{"formula": "rhombohedral Sc4MnGa3", "sg": "R-3m", "xc": "r2SCAN", "interband ε2 (0.5 eV)": 30, "interband ε2 (0.75 eV)": 24, "interband ε2 (1 eV)": 17, "interband ε2 (1.25 eV)": 16, "interband ε2 (1.5 eV)": 19, "interband ε2 (2 eV)": 20}
{"formula": "hexagonal Hf3Ti2Al3", "sg": "P6_3/mcm", "xc": "r2SCAN", "energy of formation [eV per atom]": -0.4}
{"formula": "triclinic C10H16Li4N2O10", "sg": "P-1", "xc": "r²SCAN+rVV10", "electrons per atom (filled shells, H 1s)": 0.6, "band centre from the valence band top (filled shells, H 1s) [eV]": -5.46}
{"formula": "orthorhombic BeAl2O4", "sg": "Pnma", "xc": "r2SCAN", "electrons per atom (filled shells, Al 3p)": 0.7, "band centre from the valence band top (filled shells, Al 3p) [eV]": -3.59, "electrons per atom (filled shells, O 2p)": 5.1, "band centre from the valence band top (filled shells, O 2p) [eV]": -2.55}
{"formula": "orthorhombic CuAsS2", "sg": "Pna2_1", "xc": "r2SCAN", "mean electron mass [electron masses]": 0.72}
{"formula": "rhombohedral Rb2RhTe3O12", "sg": "R-3m", "xc": "r2SCAN", "Curie Weiss temperature [K]": -18}
{"formula": "rhombohedral BaGdO3", "sg": "R-3c", "xc": "r2SCAN", "states at the Fermi level per eV per atom of its element (Ba 5d)": 0.010, "states at the Fermi level per eV per atom of its element (Gd 5d)": 0.038, "states at the Fermi level per eV per atom of its element (Gd 4f)": 0.17, "states at the Fermi level per eV per atom of its element (O 2p)": 0.37}
{"formula": "monoclinic AgTiVO5", "sg": "C2/c", "xc": "r2SCAN", "volume [Å³ per atom]": 13}
{"formula": "orthorhombic Sr4Pt3P", "sg": "Pmm2", "xc": "r2SCAN", "volume [Å³ per atom]": 27}
{"formula": "Nd4Bi3", "sg": "I-43d", "xc": "r²SCAN+rVV10", "sizes of spin moments without 4f moments (with spin-orbit coupling, Nd) [μB]": 0.27, "net spin moment without 4f moments (with spin-orbit coupling) [μB per formula unit]": 2.33}
{"formula": "rhombohedral Sc4Ir2Pd", "sg": "R-3m", "xc": "r2SCAN", "states at the Fermi level [per eV per atom]": 0.51}
{"formula": "Y6SnGe2S3", "sg": "C2/m", "xc": "r2SCAN", "shear modulus [GPa]": 42.1, "Young's modulus [GPa]": 105, "Poisson ratio": 0.25, "density [g/cm³]": 5.08, "hydrostatic bulk modulus [GPa]": 71.0, "universal anisotropy index": 0.84}
{"formula": "cubic Mg2Cu6Al5", "sg": "Pm-3", "xc": "r2SCAN", "electrons per atom (filled shells, Cu 3d)": 9.7, "band centre from the Fermi level (filled shells, Cu 3d) [eV]": -3.76, "electrons per atom (filled shells, Al 3p)": 2.7, "band centre from the Fermi level (filled shells, Al 3p) [eV]": -3.75}
{"formula": "orthorhombic TiRhAs", "sg": "Pnma", "xc": "r2SCAN", "field gradient Vzz (Ti) [×10²¹ V/m²]": -2.06, "field gradient's asymmetry (Ti)": 0.02, "quadrupole coupling size (Ti) [MHz]": 12.3, "highest NQR line (Ti) [MHz]": 2.63, "field gradient Vzz (Rh) [×10²¹ V/m²]": 1.33, "field gradient's asymmetry (Rh)": 0.18}
{"formula": "orthorhombic Ca2Hg", "sg": "Pnma", "xc": "r2SCAN", "shear modulus [GPa]": 13.0, "Young's modulus [GPa]": 34.1, "Poisson ratio": 0.31, "density [g/cm³]": 4.98, "hydrostatic bulk modulus [GPa]": 30.2, "universal anisotropy index": 1.5}
{"formula": "monoclinic Tl2PuSnS4", "sg": "P2/m", "xc": "r²SCAN+rVV10", "energy of formation [eV per atom]": -1.0}
{"formula": "tetragonal SrFeGaP", "sg": "P4/nmm", "xc": "r2SCAN", "mean Bader basin volume (Sr) [Å³]": 20.0, "mean Bader basin volume (Fe) [Å³]": 11.8, "mean Bader basin volume (Ga) [Å³]": 27.9, "mean Bader basin volume (P) [Å³]": 24.5}
{"formula": "triclinic C15H13F2NO4", "sg": "P-1", "xc": "r²SCAN+rVV10", "energy of formation [eV per atom]": -0.4}
{"formula": "triclinic Yb2CoRuO6", "sg": "P-1", "xc": "r²SCAN+U", "energy of formation [eV per atom]": -2.4}
{"formula": "orthorhombic La2Ru2Ga", "sg": "Cmce", "xc": "r2SCAN", "interband ε2 (0.5 eV)": 30, "interband ε2 (0.75 eV)": 31, "interband ε2 (1 eV)": 32, "interband ε2 (1.25 eV)": 32, "interband ε2 (1.5 eV)": 31, "interband ε2 (2 eV)": 26}
{"formula": "LaIrGa5", "sg": "P4/mmm", "xc": "r2SCAN", "volume [Å³ per atom]": 20}
{"formula": "NbIr3Ga2", "sg": "P4/mmm", "xc": "r2SCAN", "electrons per atom (filled shells, Nb 4d)": 4.1, "band centre from the Fermi level (filled shells, Nb 4d) [eV]": -2.76, "electrons per atom (filled shells, Ir 5d)": 8.0, "band centre from the Fermi level (filled shells, Ir 5d) [eV]": -3.26, "electrons per atom (filled shells, Ga 4s)": 1.0, "band centre from the Fermi level (filled shells, Ga 4s) [eV]": -8.42}
{"formula": "orthorhombic Ag2BO2F", "sg": "Cmcm", "xc": "r2SCAN", "energy above hull [meV/atom]": 89, "cohesive energy [eV/atom]": 4.51, "density [g/cm³]": 5.11}
{"formula": "orthorhombic ZnScAlO4", "sg": "Imma", "xc": "r2SCAN", "bulk modulus [GPa]": 181}
{"formula": "rhombohedral CaLa2GeO6", "sg": "R-3", "xc": "r2SCAN", "elastic constant (C11) [GPa]": 244, "elastic constant (C12) [GPa]": 100, "elastic constant (C13) [GPa]": 87.1, "elastic constant (C33) [GPa]": 240, "elastic constant (C44) [GPa]": 47.3, "elastic constant (C14) [GPa]": -20.3}
{"formula": "Ca2Ni5C3", "sg": "P4/mbm", "xc": "r2SCAN", "mean Bader basin volume (Ca) [Å³]": 12.5, "mean Bader basin volume (Ni) [Å³]": 14.5, "mean Bader basin volume (C) [Å³]": 10.5}
{"formula": "triclinic C20H28Cd3N2O20", "sg": "P-1", "xc": "r²SCAN+rVV10 shifted to the HSE06 gap", "onset of direct absorption at 1 per μm [eV]": 4.15, "calculated onset above band gap [eV]": 0.07, "onset of direct absorption at 10 per μm [eV]": 4.30, "direct absorption at 589 nm [per μm]": 0.00, "efficiency of an ideal solar cell 0.5 μm thick by direct absorption [%]": 0.0}
{"formula": "tetragonal YNi2Zn2", "sg": "I4/mmm", "xc": "r2SCAN", "mean Bader charge (Y) [e]": 1.75, "mean Bader charge (Ni) [e]": -0.64, "mean Bader charge (Zn) [e]": -0.23}
{"formula": "monoclinic Cs2Pd(SeO3)2", "sg": "C2/m", "xc": "HSE06", "calculated band gap [eV]": 3.4}
{"formula": "cubic AcTl3", "sg": "Pm-3m", "xc": "r2SCAN", "energy of formation [eV per atom]": -0.4}
{"formula": "EuGeBr4", "sg": "C2", "xc": "r²SCAN+rVV10", "energy of formation [eV per atom]": -1.4}
{"formula": "La2PtGa7", "sg": "P-4m2", "xc": "r2SCAN", "volume [Å³ per atom]": 20}